DFT results

According to HSE06, CuTeSeCl (P2_1/c) has a calculated band gap of 1.77 eV.
At the phonons alone in r2SCAN, at 300 K level, CaPd2As2 (I4/mmm) shows a r2SCAN electron mean free path at 300 K of 5.6 nm.
According to PBEsol, TiMoRe (P-3m1) has a V/N of 14.9 Å³ per atom.
According to r2SCAN+rVV10, half-Heusler ScAuSn (F-43m) has a net magnetization of 0.00 μB per atom.
According to r²SCAN, K2ZrWO6 (Fm-3m) has an enthalpy of formation of -2.77 eV/atom.
According to r2SCAN+rVV10, Cd3I4Cl2 (Pmmn) has a theoretical density of 5.18 g/cm3 and an E_coh of 2.30 eV/atom.
According to r²SCAN, Y3Os8B6 (Fmmm) has a theoretical density of 13.35 g/cm3, an energy relative to competing phases of 60 meV per atom, an E_coh of 7.15 eV/atom and a DOS(E_F) of 0.63 per eV per atom.
At the r2SCAN+rVV10 level, Zr2SnB (P6_3/mmc) shows an enthalpy of formation of -0.69 eV/atom.
According to r²SCAN, Sc8O11 (P-1) has a V/N of 12.5 Å³ per atom.
According to r2SCAN+rVV10, BaOs2B2 (I4/mmm) has a planar-surface α_s of 61 %, a −ε_1/ε_2 at 633 nm of 0.00, an optical reflectance for 633 nm light of 34 %, a daylight transmittance at a film thickness of 10 nm of 42 %, an absolute reflectance anisotropy between polarizations at 633 nm of 4 points and a ratio of the two largest principal plasma energies (smaller/larger) of 1.
At the r²SCAN level, Sr10Al2ClF25 (Fd-3m) shows an ε(0) of 8.5.
According to a calculation of the electrons' pair interaction (RPA screening on LDA's bands, with Morel-Anderson retardation), Zr4Nb5WAl2 (Amm2) has an effective Coulomb repulsion μ* at a phonon energy scale of 25 meV of 0.19.
According to GW (G0W0 from r2SCAN), AgCd(NO2)3 (C2) has a calculated band gap of 4.38 eV.
At the PBEsol level, NaTc3O9 (P-3m1) shows a theoretical density of 4.81 g/cm3 and a DOS(E_F) of 0.28 per eV per atom.
According to r2SCAN+rVV10, Cs2AgAuCl6 (I4/mmm) has a theoretical density of 4.57 g/cm3, an energy relative to competing phases of -16 meV per atom and an E_coh of 3.02 eV/atom.
At the r2SCAN+rVV10 level, In2Sn17 (P1) (remark: without LO-TO splitting) shows a top zone-centre optical mode of 199 cm⁻¹.
According to PBEsol, Ti4MoTe4 (I4/m) has a theoretical density of 7.19 g/cm3 and a DOS(E_F) of 0.63 per eV per atom.
At the r²SCAN level, MgMo3N4 (R-3m) shows a net magnetization of 0.00 μB per atom.
At the r²SCAN level, LaTc4Ge2 (Cmmm) shows a net magnetization of 0.00 μB per atom.
At the r²SCAN level, GaPH2Br2 (C222_1) shows a net magnetization of 0.00 μB per atom.
At the r²SCAN level, ScBeSi (P-6m2) shows a theoretical density of 3.01 g/cm3, an E_coh of 4.79 eV/atom and a DOS(E_F) of 0.37 per eV per atom.
According to HSE06, CuScTeSe (P2_1/m) has a net magnetization of 0.00 μB per atom.
At the PBEsol, harmonic level, Na2BaUOS4 (Imm2) shows a minimum PBEsol ω_opt at Γ (< 0 if imaginary) of 31 cm⁻¹, a highest Γ-point phonon frequency without LO-TO splitting (PBEsol) of 417 cm⁻¹, a min ω_ph(q) over cell-doubling q (PBEsol, < 0 if imaginary) of -29 cm⁻¹, a largest imaginary phonon frequency from PBEsol (shown as negative, 0 if none) of -29 cm⁻¹ and a PBEsol highest phonon frequency ω_max of 587 cm⁻¹.
According to HSE06, SrCaNF (R3m) has a calculated smallest valence-to-conduction band separation at the same k-point of 2.88 eV.